{"compound": "clean m-HfO2(001)", "system": "surface Hf atom (bonded to 6 O, and to Cl of the adsorbate; 1.1 Å below the adsorbate-free surface's top heavy atom; one of 2 alike) beside intact adsorbed Si2Cl6, adsorbed at an areal density of 0.95/nm²", "method": "r2SCAN+rVV10", "remark": "the surface is metastable, as it has a lower form; at best metastable, as a reacted form is lower", "shortest Hf-O bond distance [Å]": 1.95, "length of the longest hafnium–oxygen bond [Å]": 2.54, "interatomic distance of the Hf-Cl bond (substrate to adsorbate) [Å]": 2.98}